Calculated properties

Calculations on LiPt₂Al in Fm3̄m with DFT-r2SCAN yield a theoretical energy gap of 0.00 eV.
With DFT-r2SCAN, we obtain for NaY₂Al₇C₇ in P6̄m2 a heat of formation of -0.34 eV per atom.